Compound & Space group & Case & Method & Result & experiment \\
\hline
CuAlSnSe4 & I-4 & - & r2SCAN+rVV10 & theoretical density 5.07 g/cm3; energy relative to competing phases 11 meV atom⁻¹; cohesive energy of the solid 3.76 eV atom⁻¹ & - \\
Ge$_{2}$As$_{2}$Te$_{5}$ & P$\bar{3}$m1, trigonal & - & optB86b-vdW & formation energy 0.0 eV atom⁻¹ & - \\
Ba$_{3}$Mn$_{2}$O$_{8}$ & R$\bar{3}$m, rhombohedral & - & PBEsol+DMFT at 600 K, paramagnetic & largest DMFT instantaneous on-site magnetic moment (z component) 2.31 μ_B; largest long-lived local moment along one axis in paramagnetic DMFT 1.83 μ_B & - \\
CsSc$_{5}$Se$_{8}$ & C2/m, monoclinic & - & r2SCAN & G-modulus 26 GPa; elastic modulus 65 GPa & - \\
KBC$_{2}$NH$_{9}$ & P2$_{1}$/c, monoclinic & - & GW (G0W0@r2SCAN) & calculated electronic band gap 6.8 eV & - \\
MgCd3S4 & P-43m & - & r2SCANh & V/N 25 Å³/atom & - \\
Na$_{6}$OTe$_{2}$ & P$\bar{3}$m1, trigonal & - & HSE06 & calculated minimum vertical gap between the valence and conduction bands 2.46 eV & - \\
BeSiAsP & I212121 & (011) surface & r2SCAN & γ$_{surf}$ 1.1 J m-2 & - \\
Na$_{2}$H$_{2}$P$_{2}$O$_{7}$·6H$_{2}$O (110) surface & C2/c, monoclinic & - & r2SCAN+rVV10 & γ$_{surf}$ 0.4 J m-2 & - \\
Fe2GeO4 & Fd-3m & - & DFT (HSE06) & bandgap of the HSE06 calculation used as input to G0W0 2.17 eV & - \\
KCu$_{2}$NbS$_{4}$ & Ama2, orthorhombic & - & AMSET (on r2SCAN's bands) & electron mobility μ$_{n}$ in the solar cell 1.9 cm²/Vs; μ$_{h}$ in the photovoltaic cell 3.5 cm²/Vs & - \\
Ti5ON4 & Immm & - & r2SCAN & G-modulus 174 GPa; elastic modulus 432 GPa & - \\
CaNiGeN & P4/nmm & double counting: fixed, bands: r2scan, kelvin: 600 & r2SCAN+DMFT at 600 K with a fixed double counting, paramagnetic & paramagnetic DMFT band gap 0.0 eV; DFT+DMFT mass enhancement factor 1.13; γ$_{DMFT}$ per f.u. 3.4 mJ/(mol K²); largest long-lived local moment along one axis in paramagnetic DMFT 0.02 μ_B; largest DMFT instantaneous on-site magnetic moment (z component) 0.976 μ_B & - \\
ZrGe2O6 & P-31m & - & r2SCAN & K$_{0}$ 236 GPa & - \\
Sc2GeO2 & I4/mmm & - & r2SCAN & lowest zone-center optical phonon frequency 62 cm-1; highest Γ-point phonon frequency without LO–TO splitting 644 cm-1 & - \\
Li3HgN & Pm-3m & - & HSE06 & calculated electronic band gap 0.0 eV & - \\
Cs$_{2}$CuMnCl$_{6}$ & I4/mmm, tetragonal & - & r2SCAN & theoretical density 3.78 g/cm3; energy relative to competing phases 6 meV atom⁻¹; cohesive energy of the solid 3.31 eV atom⁻¹ & - \\
ordered Ag$_{2}$Te$_{0.5}$S$_{2.5}$ & I4/m, tetragonal & - & r2SCAN & formation energy 0.0 eV atom⁻¹ & - \\
ordered MgTe$_{0.25}$Se$_{0.75}$ & I$\bar{4}$2m, tetragonal & - & diffusion Monte Carlo on cohesion (with LDA's fixed nodes) & diffusion Monte Carlo cohesive energy 3.45 eV atom⁻¹ & - \\
Dy$_{4}$NiHg (331) surface & F$\bar{4}$3m, cubic & nonmagnetic calculation & r2SCAN & γ$_{surf}$ 1.2 J m-2 & - \\
LiCuO & I4/mmm & - & r2SCAN & theoretical density 4.26 g/cm3; cohesive energy of the solid 4.07 eV atom⁻¹ & - \\
VMnB$_{3}$ (101) surface & Cmcm, orthorhombic & - & r2SCAN & work function φ 4.7 eV & - \\
3C-GaP & - & - & HSE06 & calculated minimum vertical gap between the valence and conduction bands 2.79 eV & smallest direct gap = 2.78 eV (298 K, at zone centre) \\
In$_{2}$SnTe & I$\bar{4}$2d, tetragonal & - & AFQMC on cohesion (with the RPA's size correction) & auxiliary-field QMC cohesive energy E$_{coh}$ 2.94 eV atom⁻¹; relative correlation contribution to the cohesive energy 47.9 % & - \\